DFT results

## Al₃As₂Sb (#119)
GW (G0W0 from PBE) results
calculated lowest direct band-gap energy E_dir: 1.881 eV

## SnPtS₄ (#12), +1.5% (001) biaxial strain
GW (G0W0 from PBE) results
calculated lowest direct band-gap energy E_dir: 1.969 eV

## rhombohedral LaAlO₃, +3% (112̄0) biaxial strain
HSE06@PBE results
calculated lowest direct band-gap energy E_dir: 5.145 eV
observed: unstrained LaAlO3 (perovskite, R-3c): band gap 5.6 eV

## SnGeC2 (Cm), -0.5% biaxial strain in the (001) plane
HSE06@PBE results
calculated lowest direct band-gap energy E_dir: 2.867 eV

## ZrF₄ (#13)
HSE06@PBE results
calculated lowest direct band-gap energy E_dir: 8.352 eV

## WCrO₆, 2D form
r²SCAN+rVV10 results
calculated lowest direct band-gap energy E_dir: 1.541 eV

## KScZr₂O₆ (#38)
r2SCAN meta-GGA results
calculated lowest direct band-gap energy E_dir: 4.283 eV

## Al₅B₂P₇ (#160)
HSE06 hybrid DFT results
calculated lowest direct band-gap energy E_dir: 2.051 eV